DFT results

| Crystal | Symmetry | Method | Result |
|---|---|---|---|
| rhombohedral Mn₃NiO₈ | R3̄m, No. 166 | r2SCAN+U | mean Bader charge (Ni) 1.53 e; mean Bader charge (Mn) 1.99 e; mean Bader charge (O) -0.94 e |
| tetragonal BiBa₄SbN | I4mm, No. 107 | r2SCAN+rVV10 | mean Bader charge (Ba) 1.28 e; mean Bader charge (Bi) -1.76 e; mean Bader charge (Sb) -1.84 e; mean Bader charge (N) -1.54 e |
| trigonal Pt₁₂Y₂Si₇ | P3̄, No. 147 | r2SCAN | mean Bader charge (Y) 1.85 e; mean Bader charge (Pt) -1.06 e; mean Bader charge (Si) 1.29 e |
| orthorhombic BiY₅Sb₄ | Immm, No. 71 | r2SCAN+rVV10 | mean Bader charge (Y) 1.73 e; mean Bader charge (Bi) -1.66 e; mean Bader charge (Sb) -1.75 e |
| trigonal InScSrCl₆ | P3̄1c, No. 163 | r2SCAN+rVV10 | mean Bader charge (Sr) 1.64 e; mean Bader charge (Sc) 2.02 e; mean Bader charge (In) 0.85 e; mean Bader charge (Cl) -0.75 e |
| triclinic Be₈Fr₆O₁₁ | P1̄, No. 2 | r2SCAN | mean Bader charge (Fr) 0.84 e; mean Bader charge (Be) 1.74 e; mean Bader charge (O) -1.72 e |
| tetragonal GaNiScN | P4/nmm, No. 129 | r2SCAN | mean Bader charge (Sc) 1.80 e; mean Bader charge (Ni) -0.24 e; mean Bader charge (Ga) 0.30 e; mean Bader charge (N) -1.86 e |
| trigonal Ga₄Ti₈C₃N | P3̄m1, No. 164 | r2SCAN | mean Bader charge (Ti) 1.50 e; mean Bader charge (Ga) -0.97 e; mean Bader charge (C) -2.07 e; mean Bader charge (N) -1.93 e |
| SnSbBS4 | P21 | r2SCAN+rVV10 | mean Bader charge (Sn) 1.10 e; mean Bader charge (Sb) 1.28 e; mean Bader charge (B) 1.77 e; mean Bader charge (S) -1.04 e |
| monoclinic YbBrCl₂ | C2/m, No. 12 | r2SCAN+rVV10 | mean Bader charge (Yb) 2.01 e; mean Bader charge (Br) -0.62 e; mean Bader charge (Cl) -0.70 e |
| cubic Zn₂Ti₃N | P4₁32, No. 213 | r2SCAN | mean Bader charge (Ti) 1.24 e; mean Bader charge (Zn) -0.92 e; mean Bader charge (N) -1.89 e |
| cubic CaLi₆Cl₈ | Fm3̄m, No. 225 | r2SCAN | mean Bader charge (Li) 0.92 e; mean Bader charge (Ca) 1.55 e; mean Bader charge (Cl) -0.88 e |
| Ca2Cu3P4 | Ibam | r2SCAN | mean Bader charge (Ca) 1.43 e; mean Bader charge (Cu) 0.15 e; mean Bader charge (P) -0.83 e |
| TlIBr | I4/mmm | r2SCAN+rVV10 | mean Bader charge (Tl) 0.68 e; mean Bader charge (I) -0.08 e; mean Bader charge (Br) -0.59 e |
| Sc5CoAg2 | Pbam | r2SCAN | mean Bader charge (Sc) 1.35 e; mean Bader charge (Co) -2.57 e; mean Bader charge (Ag) -2.08 e |
| hexagonal In₄Co₂La₃ | P6̄, No. 174 | r2SCAN | mean Bader charge (La) 1.25 e; mean Bader charge (Co) -0.80 e; mean Bader charge (In) -0.54 e |